First-principles data

1. Sc3N2 (P-3m1), neutral nitrogen vacancy (VN), simulation box of 35 atoms: PBEsol density of states N(E) averaged over approximately EF ± 0.4 eV 0.457 states/eV per atom
2. Hf2Pt9Sb (P4/mmm), neutral platinum vacancy (VPt) (site 2 of 4), simulation box of 24 atoms: LDA density of states N(E) averaged over approximately EF ± 0.4 eV 0.423 states/eV per atom
3. HfTi3Ge2Si6 (C2), neutral germanium vacancy (VGe) (10-fold site), simulation box of 36 atoms: N12 density of states N(E) averaged over approximately EF ± 0.4 eV 0.457 states/eV per atom
4. Sn2Ge3 (C2/m), neutral Li interstitial, 30-atom cell: SG4 density of states N(E) averaged over approximately EF ± 0.4 eV 0.227 states/eV per atom
5. CaNi2Pd2Ga6 (Amm2): r2SCAN density of states N(E) averaged over approximately EF ± 0.4 eV 0.358 states/eV per atom, alloy formation enthalpy from the P-6m2 parent compounds CaPd4Ga6 and CaNi4Ga6 -6.358 meV atom⁻¹
6. Pd3Se2 (R32), neutral palladium-on-selenium antisite defect (PdSe), simulation box of 45 atoms: r2SCAN density of states N(E) averaged over approximately EF ± 0.4 eV 0.492 states/eV per atom
7. YPd2Sn (P63/mmc), neutral tin-on-yttrium antisite defect (SnY), simulation box of 32 atoms: PBEsol density of states N(E) averaged over approximately EF ± 0.4 eV 0.449 states/eV per atom
8. β-WB (Cmcm), Mo substituting for W, 1 in 14: HSE06 density of states N(E) averaged over approximately EF ± 0.4 eV 0.306 states/eV per atom
9. CaPd12Sn3 (P4/mmm), gold atom occupying a palladium lattice site (AuPd) (site 2 of 5), doped with 4.17% gold: optB88-vdW density of states N(E) averaged over approximately EF ± 0.4 eV 0.408 states/eV per atom
10. ordered Fe3Ga0.5Al0.5 (P4/mmm), lead atom occupying an aluminum lattice site (PbAl), 1/4 substitution: PBEsol density of states N(E) averaged over approximately EF ± 0.4 eV 0.669 states/eV per atom, spin polarization P close to the Fermi level -27.92 %, total spin moment ms of the cell 54.81 Bohr magnetons, highest spin moment of any atom 2.363 Bohr magnetons
11. V3Cr3Mn2 (Pmmm), neutral V vacancy (site 2 of 3), 32-atom cell: SCAN+rVV10 density of states N(E) averaged over approximately EF ± 0.4 eV 0.744 states/eV per atom
12. Rb2LiCdF6 (Fm-3m): WC density of states N(E) averaged over approximately EF ± 0.4 eV 0.594 states/eV per atom